Calculated properties

Within MACE-MPA-0 (machine-learned potential), Ta<sub>5</sub>Fe (space group P4/mmm, tetragonal) is found to have a volume of 17.0 Å³ per atom. Within LDA, BiP<sub>3</sub> (space group R3, rhombohedral) is found to have a volume of 22.5 Å³ per atom. Within r²SCAN+D3(BJ)-ATM, HgMg<sub>3</sub>Se<sub>3</sub>Te (space group P3m1, trigonal) (-1.2% biaxial strain in the (11-20) plane) is found to have a volume of 27.9 Å³ per atom. Within HSE06, TaPt<sub>2</sub>Ag (space group P4/mmm, tetragonal) is found to have a volume of 16.3 Å³ per atom. HgB<sub>2</sub>C<sub>8</sub>N<sub>8</sub> (space group P-3m1, trigonal) (+1.5% biaxial strain in the (0001) plane) was studied in rVV10, where its volume equals 17.0 Å³ per atom. Within PBEsol, CsSbCl6 (space group R-3) (+1.2% biaxial strain in the (0001) plane) is found to have a volume of 30.8 Å³ per atom. Within HSEsol, ZrScFePd (space group I4/mmm) (remark: doubtful) is found to have a volume of 17.3 Å³ per atom. Within PBEsol, CaBe<sub>3</sub> (space group P6<sub>3</sub>/mmc, hexagonal) is found to have a volume of 15.5 Å³ per atom.